Relaxed structures from a DFT study of the gas-phase oxidative addition Co(CH2CHCH2)(CO)2 + SiH2Cl2 → Co(CH2CHCH2)(SiH2Cl)Cl(CO)2

They can include metastable forms and fragments. Learned potentials proposed many of the starting structures.

A free molecule (5 C, 2 Cl, 1 Co, 7 H, 2 O and 1 Si atoms, singlet), relaxed in ωB97X-D3(BJ):
18
pbc="F F F"
Co -0.013 -0.276 0.574
C 1.081 1.465 0.384
H 1.062 1.817 1.417
H 2.052 1.469 -0.121
C -0.082 1.507 -0.412
H 0.014 1.485 -1.504
C -1.343 1.258 0.163
H -2.19 1.094 -0.509
H -1.567 1.586 1.179
C -1.369 -1.454 0.695
O -2.24 -2.169 0.814
C 1.46 -1.202 1.015
O 2.396 -1.757 1.334
Cl -0.268 0.073 2.843
Si 0.317 -1.099 -1.49
H 1.482 -0.462 -2.155
H 0.521 -2.569 -1.505
Cl -1.313 -0.766 -2.724
